Computed values

Sr2NiCu [R3m] was studied in optB88-vdW, where its DOS within ~0.2 eV of EF equals 0.695 states/eV per atom.